Simulation summary

Task: estimate the GGA-PBEsol result for Hf2ScN [P63/mmc] (+2.4% uniaxial strain along [11-20]).
Answer: frequency of the lowest Γ-point optical mode (negative values denote imaginary frequencies) 36.38 cm⁻¹

Q: What does M05-2X give for ScSbSeTe$_{2}$ [C2/m]?
A: The calculated direct band gap is 3.683 eV.

Task: estimate the HSE result for KInS$_{2}$ [R$\bar{3}$m].
Answer: calculated direct band gap 3.157 eV

Task: estimate the AM05 result for W$_{2}$Mo$_{4}$C$_{5}$Si [P3m1] (remark: doubtful: it includes the strain energy of another functional's geometry).
Answer: ΔE$_{f}$ -0.17 eV atom⁻¹

Q: What does optB88-vdW give for Sn$_{2}$WS$_{5}$Se [P3m1]?
A: The V/N is 22.2 A^3/atom.

Q: What does HSE give for SrCdBiF [P4/nmm] (+2% uniaxial strain along [110], other dimensions held)?
A: The calculated direct band gap is 0.830 eV, the E$_{strain}$ is 2.020 meV per atom and the applied uniaxial stress (σ > 0 for tension) is 1.267 GPa.

Q: What does r²SCAN give for WPt$_{2}$Cu [P4/mmm] (-1.5% biaxial strain parallel to (100))?
A: The frequency of the lowest Γ-point optical mode (negative values denote imaginary frequencies) is 102.8 cm⁻¹.

Task: estimate the r²SCAN result for PdSe$_{2}$F [C222$_{1}$] (ε_[100] = +1%, uniaxial).
Answer: V/N 19.1 A^3/atom

Task: estimate the SCAN result for WMoRuNi [Pmmm].
Answer: V/N 13.5 A^3/atom

Q: What does SCAN give for Al$_{3}$P$_{2}$As [I$\bar{4}$m2] (+0.5% biaxial strain parallel to (001))?
A: The E$_{strain}$ is 0.413 meV per atom and the avg. in-plane stress (+ = tension) is 0.658 GPa.

Task: estimate the rVV10 result for Ti2S2SeTe [P3m1].
Answer: frequency of the lowest Γ-point optical mode (negative values denote imaginary frequencies) 26.40 cm⁻¹

Q: What does HSE give for MgAg$_{2}$SnS$_{4}$ [I$\bar{4}$2m] (lattice fixed to that of MgAg$_{2}$SnSe$_{4}$)?
A: The calculated direct band gap is 1.505 eV.

Task: estimate the OFR2 result for AlB2-type titanium diboride [P6/mmm] (remark: doubtful).
Answer: c-axis Drude plasma frequency 3.401 eV

Task: estimate the GGA-PBEsol result for LuCuGa [P6$_{3}$/mmc].
Answer: B$_{0}$ 97 GPa

Q: What does GGA-PBEsol give for scheelite lanthanum orthoniobate (+1.6% biaxial strain parallel to (001))?
A: The total (electronic + ionic) dielectric constant is 18.3.
Measurements on unstrained LaNbO4 (phase not stated) find a static permittivity of 19.3 (ceramic, sintered at 1250 C).

Q: What does GGA-PBEsol give for Ta$_{2}$NbAsP$_{2}$ [Amm2] (ε_[001] = -2%, uniaxial)?
A: The calculated VBM–CBM gap is 0.00 eV.